DFT results

compound; functional; remark; result
non-crystalline Sn19.4Ge9.9Zn6O64.7; r²SCAN+rVV10; a learned potential made the glass; "ρ 5.735 g/cc; Young's modulus (Y) 107.723 GPa; average cation coordination 5.268; bond length (mean) 1.993 Å; energy of formation from the elements -1.704 eV/atom"
non-crystalline Si20.6Ge8.5Nb3.6O67.3; r²SCAN+rVV10; a learned potential made the glass; ρ 2.84 g/cc
non-crystalline Al26.6Y16.3O42.9N14.3; r²SCAN+rVV10; a learned potential made the glass; "ρ 4.010 g/cc; Young's modulus (Y) 137.384 GPa; average cation coordination 4.960; bond length (mean) 2.066 Å; energy of formation from the elements -2.935 eV/atom"
non-crystalline Hf19.3Si11.5Sc3O66.2; r²SCAN+rVV10; a learned potential made the glass; "ρ 6.574 g/cc; Young's modulus (Y) 114.093 GPa; average cation coordination 5.488; bond length (mean) 1.984 Å; energy of formation from the elements -3.446 eV/atom"
non-crystalline Hf35.2Al3.9O30.5N30.5; r²SCAN+rVV10; a learned potential made the glass; ρ 9.51 g/cc
non-crystalline Al31.8Si7.7Ba3.4O37.6N19.4; r²SCAN+rVV10; a learned potential made the glass; ρ 3.28 g/cc
non-crystalline Hf24.3Al10.9O64.9; r²SCAN+rVV10; a learned potential made the glass; "ρ 8.019 g/cc; Young's modulus (Y) 155.204 GPa; average cation coordination 5.904; bond length (mean) 2.039 Å; energy of formation from the elements -3.591 eV/atom"
non-crystalline Al16.5Y8.6Hf7.1Ti5.3O62.5; r²SCAN+rVV10; a learned potential made the glass; "ρ 5.146 g/cc; Young's modulus (Y) 138.090 GPa; average cation coordination 5.524; bond length (mean) 2.030 Å; energy of formation from the elements -3.504 eV/atom"
non-crystalline Hf18.2Ta7Nb4.1Al2.6O68.1; r²SCAN+rVV10; a learned potential made the glass; "ρ 8.060 g/cc; Young's modulus (Y) 127.085 GPa; average cation coordination 6.134; bond length (mean) 2.048 Å; energy of formation from the elements -3.386 eV/atom"
non-crystalline AgSe3; r²SCAN+rVV10; a learned potential made the glass; ρ 5.72 g/cc
amorphous zirconium-niobium-phosphorus (67 at.% Zr, 18 at.% Nb and 15 at.% P); r²SCAN; a learned potential made the glass; "ρ 6.625 g/cc; average coordination number 12.17; bond length (mean) 3.099 Å; energy of formation from the elements -0.359 eV/atom"
non-crystalline Al15.6In15.2Zn11.4O57.7; r²SCAN+rVV10; a learned potential made the glass; "ρ 5.197 g/cc; Young's modulus (Y) 107.421 GPa; average cation coordination 4.727; bond length (mean) 1.988 Å; energy of formation from the elements -2.269 eV/atom"